crystal & symmetry & functional & result \\
\hline
AuTi$_5$N$_4$ & R-3m, #166 & DFT (r2SCAN) & E$_f$ -1.65 eV/atom \\
CrB-type HfAl & - & r2SCAN+rVV10 & transport spin polarisation P$_t$ (negative for minority spin) 0.0 %; r.m.s. velocity on the Fermi surface 5.68 10⁵ m/s; smallest principal value of the plasma frequency tensor 3.49 eV; bulk resistivity times mean free path, ρ$_{0λ}$ 12.8 10⁻¹⁶ Ω m²; ρλ along the best axis 7.1 10⁻¹⁶ Ω m²; ρλ figure of merit along the least favorable axis 21.9 10⁻¹⁶ Ω m² \\